PBEsol predicts that K2Li8NbO10Ta (#1) has a volume per atom of 10.8 Å^3/atom.